DFT results

Al(110) slab, initially bare, with I surface coverage of 8.9 atoms per square nanometre, reaction I(g) → I(surface), in-plane supercell area: 0.90 nm2 by rev-vdW-DF2//r2SCAN+rVV10 (remark: r2SCAN+rVV10 missed its lab check; a rebuilt layer, which a real surface needn't reach) → coverage-averaged reaction energy, 0 → this coverage -2.53 eV
an O vacancy near the interface of monoclinic HfO2(001) on amorphous SiO2, 3.5 Å into the amorphous SiO2 from interface 2, at a site bonded to 2 Si by TASK (remark: one site in one model; a metastable level in HSE06; includes a wider rearrangement of the stack; the same calculation in HSE06 missed its lab check) → CTL (+2/+1) relative to the m-HfO2 VBM 2.20 eV
hexagonal La2O3, aluminum on the lanthanum site, ground-state structure at each charge state q by DD-r2SCAN (remark: not checked against measurements) → Ω_rel for q = -1 with EF at the valence-band maximum -2.4 Å^3, relaxation volume at charge -1, Fermi level at the bottom of the conduction band -2.9 Å^3
non-crystalline In–Ga–Zn oxide with [In]:[Ga]:[Zn] = 1:2:1, O atom (bonded to 3 In and 1 Ga; 3.71 Å from the defect) at interstitial H (charge +1; as a hydroxyl; nearest metals In at 2.5 Å, Ga at 2.5 Å, In at 2.6 Å, Ga at 3.0 Å and Ga at 3.0 Å) by HSE06 on r2SCAN geometries (remark: such values missed their lab check; a learned potential made the glass; includes a lasting rearrangement of the glass) → C_Q(¹⁷O) -2.12 MHz
gas-phase dissociative electron attachment e⁻ + SnCl3(OtBu) → SnCl3 + OtBu⁻ by PBE0-D3(BJ)//ωB97X-D3(BJ) (remark: not checked against measurements) → thermochemical threshold at 0 K 1.33 eV
ZnO (P63mc, #186), 90° basal-plane Shockley partial, Burgers vector 1/3⟨1-100⟩, line along ⟨11-20⟩, glide plane (0001), core structure: glide set, unreconstructed, dipole array with cores 15 Å apart by HSE06 on r2SCAN geometries (remark: this method missed its lab check; the cell has little or no gap, so it may not be converged; an electronic state is unsure; bands overlap or are partly filled) → energy of the highest occupied state above the bulk valence band maximum, taken over both cores, for a bulk band gap of 2.54 eV 1.73 eV, E_LUMO − E_VBM(bulk), lowest over both cores (bulk Eg = 2.54 eV) 1.71 eV
adsorbed NH3 on Hf/N-terminated HfN(100) by rev-vdW-DF2 (remark: this method missed its lab check on binding energies; the program warned about an electronic state) → adsorption free energy in the harmonic approximation at 200 °C and 10 Pa 0.02 eV, adsorption free energy in the harmonic approximation at 300 °C and 10 Pa 0.23 eV, adsorption free energy in the harmonic approximation at 400 °C and 10 Pa 0.44 eV
wurtzite CdS (P63mc), interstitial Ni by DD-RSH-CAM (remark: a lower state may be missing; this method missed its lab check on levels) → ZPL energy for hole capture by the +1 charge state 2.00 eV, relaxation energy for hole capture in charge state +1 0.88 eV, mean energy of the phonons coupled to hole capture by a centre of charge +1 18 meV, S (Huang–Rhys, lower bound) for h⁺ capture at q = +1 47.7, classical barrier for nonradiative hole capture in charge state +1 0.36 eV, emission maximum assuming radiative hole capture by a center of charge +1 1.12 eV
dissociative electron attachment to gas-phase ZrF2Cl2 yielding Cl⁻ and ZrF2Cl by r2SCAN-D4//ωB97X-D3(BJ) (remark: not checked against measurements) → thermochemical threshold at 0 K 1.48 eV
pristine Cu(100), O atom (in ClMoO2; bonded to Mo, and to 2 Cu of the surface) of reacted MoO2Cl2 (split into ClMoO2 (on Cu) and Cl (on Cu)), adsorption density 0.99 nm⁻² by RPBE ΔSCF on r2SCAN+rVV10 geometries (remark: its lab check passed, but had no case like this; other products may be lower) → O 1s binding energy (referenced to the Fermi level, calibrated to one measured line) 530.39 eV
hydroxylated α-quartz SiO2(0001) with 9.7 geminal silanols per nm², etch step (*O)2SiF(OH) + HF(g) + H2O(g) → (*O)SiF2(OH) + *OH + H2O(g) (HF breaking the Si-O back bond, with H2O as the proton's relay), in-plane supercell area: 1.44 nm2 by r2SCAN+rVV10 (remark: this method missed its lab check on barriers; a higher saddle may lie on the way; the saddle covers only a later part of the step) → Ea from the adsorbed state 1.34 eV, ΔETS (relative to the separated reactants) 0.25 eV
bimolecular gas-phase exchange SiH(CH3)3 + SiH2Cl2 → SiCl(CH3)3 + SiH3Cl by ωB97X-D3(BJ) → interatomic distance R(Si-Cl) of the newly created bond in the first product 2.08 Å, Mayer bond order between the newly bonded Si and Cl atoms in the first product 1.09, charge on Si in the first product from Hirshfeld population analysis 0.39 e, r_Si–H (new bond in product 2) 1.48 Å, MBO of the newly formed Si–H bond in product 2 0.95, Hirshfeld partial charge q(Si) in the second product 0.34 e